Computed values

NbW5Mo4 (P4/mmm) / MACE-MPA-0 (machine-learned potential) / bulk modulus 333 GPa
Mn2Te3 (P63/mcm, no. 193) / MACE-MPA-0 (machine-learned potential) / bulk modulus 37 GPa
Co3Pt2Ni4 (C2/m, no. 12) / DFT (PBEsol) / bulk modulus 242 GPa
SrPb2SnO (P4/mmm, no. 123) / optPBE-vdW / bulk modulus 49 GPa
potassium tetrachloroferrate(III) (KFeCl4) (P21/c, no. 14) / MACE-MPA-0 (machine-learned potential) / bulk modulus 10 GPa
Ag5F3Br2 (C2/m, no. 12) / r2SCAN meta-GGA / bulk modulus 48 GPa
SrAg2S2 (P-3m1) / DFT (PBEsol) / bulk modulus 66 GPa
La3Pt3Ni (Imm2) / DFT (PBEsol) / bulk modulus 98 GPa
In4B4P2Sb3As3 (Fmm2, no. 42) / PET-OMAD-S (machine-learned potential) / bulk modulus 78 GPa
Hf4AuZnC2 (P-6m2) / PET-OMAD-S (machine-learned potential) / bulk modulus 139 GPa
LaAuSi (Cmcm, no. 63) / PET-OMAD-S (machine-learned potential) / bulk modulus 87 GPa
Sc2Ru3In (Cmmm, no. 65) / DFT (PBEsol) / bulk modulus 167 GPa
KInCl3 (R-3, no. 148) / DFT (PBEsol) / bulk modulus 19 GPa
Pt3Al (Pm-3m, no. 221) / MACE-MPA-0 (machine-learned potential) / bulk modulus 234 GPa
LiRuO3 (C2/m, no. 12) / HSE06 hybrid DFT / bulk modulus 111 GPa
MoAl2Cu3 (C2, no. 5) / EAM (force field) (remark: doubtful: it relaxed to a cell whose proportions differ from the given one's by over 8%) / bulk modulus 87 GPa
MnFeAlB2 (C2/m, no. 12) / SevenNet-l3i5 (machine-learned potential) / bulk modulus 204 GPa
rubidium calcium fluoride (RbCaF3) (P4/mbm, no. 127) / DFT (PBEsol) / bulk modulus 50 GPa; vs measured: RbCaF3 (perovskite, Pm-3m): bulk modulus = 50.33 GPa (298 K, adiabatic, ultrasonic pulse)
ScNbRuRh (F-43m) / DFT (PBEsol) / bulk modulus 201 GPa
Na3LiNpO5 (Cm, no. 8) / DFT (PBEsol) / bulk modulus 61 GPa
Hf2Se3 (R-3, no. 148) / PET-OMat-S (machine-learned potential) / bulk modulus 66 GPa
Lu2TaNbO8 (C2) / SevenNet-l3i5 (machine-learned potential) / bulk modulus 153 GPa
NbWB (Cmcm, no. 63) / PET-OMAD-S (machine-learned potential) / bulk modulus 256 GPa
BaNiCu2 (R-3m, no. 166) / PET-OMat-S (machine-learned potential) / bulk modulus 54 GPa
Ba4SiGe7 (R3, no. 146) / PET-OMAD-S (machine-learned potential) / bulk modulus 46 GPa
molybdenum triselenide (MoSe3) (Cmcm, no. 63) / GFN1-xTB (tight binding) / bulk modulus 40 GPa
Cd4Zn6TeS3Se6 (Pm, no. 6) / PET-OMat-S (machine-learned potential) / bulk modulus 51 GPa
Al2SiGeO6 (P31m, no. 157) / SevenNet-l3i5 (machine-learned potential) / bulk modulus 125 GPa
C3Sn3Si2 (Cm, no. 8) / PET-MAD-S 1.6 (machine-learned potential) / bulk modulus 121 GPa
Mn2Rh3Ge (Cmmm, no. 65) / DFT (PBEsol) / bulk modulus 210 GPa
Sc6Sn2Si (P-62m) / PET-OMAD-S (machine-learned potential) / bulk modulus 73 GPa
MgCd2HgTe4 (P3m1, no. 156) / DFT (PBEsol) / bulk modulus 40 GPa